At the rev-vdW-DF2 level, HfTaTe4 (space group P2/m) shows a lowest zone-center optical phonon frequency (negative if imaginary) of 69.78 1/cm.